Computed values

Formula & Symmetry & Case & Theory & Remark & Result \\
\hline
B2 AuCs(211) & - & - & DFT-r2SCAN & - & surface energy per unit area 0.19 J m⁻² \\
NbBaN2 & P4/nmm & - & DFT-r2SCAN & - & ρ 6.18 g/cc; formation energy with respect to competing phases 124 meV atom⁻¹; density of states at the Fermi energy 0.38 per eV per atom \\
Bi8Ba21Br18(311) & Fm-3m & - & DFT-r2SCAN & may be polar & surface energy per unit area 0.34 J m⁻² \\
TiSrSi4N7 & P63mc & - & DFT-r2SCAN & - & ρ 4.07 g/cc; formation energy with respect to competing phases 71 meV atom⁻¹; cohesive energy 5.89 eV atom⁻¹ \\
InAgFr2F6 & Fm-3m & - & HSEsol & - & calculated VBM–CBM gap 4.00 eV \\
SnRhIn6Cu8O16 & P-1 & - & DFT-r2SCAN & - & calculated VBM–CBM gap 0.00 eV \\
Al2Ba2Se5 & Pbca & - & r2SCAN+rVV10 & - & volume 28.6 Å³/atom \\
MoZr2GaN5 & P1 & without spin polarization & DFT-r2SCAN & - & volume 12.5 Å³/atom \\
TlPd3 & P63/mmc & - & DFT-r2SCAN & - & ρ 13.10 g/cc; formation energy with respect to competing phases 28 meV atom⁻¹; cohesive energy 3.82 eV atom⁻¹; density of states at the Fermi energy 0.46 per eV per atom \\
Ca3O2 & P-3 & - & DFT-r2SCAN & the magnetic order is undecided & total magnetic moment per atom 0.03 μB/atom \\
Ca2Pd2O5 & Pm & - & DFT-r2SCAN & - & volume 12.5 Å³/atom \\
Nb2SnO7 & Pnma & - & r2SCAN+rVV10 & - & ρ 5.73 g/cc; formation energy with respect to competing phases 13 meV atom⁻¹; cohesive energy 6.32 eV atom⁻¹ \\
Ga2CuAgSe4 & I-4 & - & DFT-r2SCAN & - & total magnetic moment per atom 0.00 μB/atom \\
Ta3Bi5 & P6/mmm & - & r2SCAN+rVV10 & - & total magnetic moment per atom 0.00 μB/atom \\
ThVO4 & P21/c & - & DFT-HSE06 & - & volume 13.0 Å³/atom \\
IrSi2O6 & P-1 & without spin polarization & r2SCAN+rVV10 & - & volume 12.2 Å³/atom \\
Nd2CuAlO6 & P21/c & (111) surface & DFT-r2SCAN & - & surface energy per unit area 1.39 J m⁻² \\
Cr6Pt & I4/mmm & - & DFT-r2SCAN & - & volume 13.6 Å³/atom \\
Fe3Si4B(112) & I4/mcm & - & DFT-r2SCAN & - & surface energy per unit area 1.20 J m⁻² \\
W3N5 & Cm & - & DFT-r2SCAN & - & total magnetic moment per atom 0.00 μB/atom \\
Sc2CS & R-3m & - & r2SCAN+rVV10 & - & volume 15.1 Å³/atom \\
ZnMn2As2 & Ibam & - & DFT-r2SCAN & - & formation energy -0.33 eV atom⁻¹ \\
NbSr & P-3m1 & - & DFT-r2SCAN & - & formation energy 0.04 eV atom⁻¹ \\
CoFe14Ge & Cmmm & - & DFT-r2SCAN & - & total magnetic moment per atom 2.41 μB/atom \\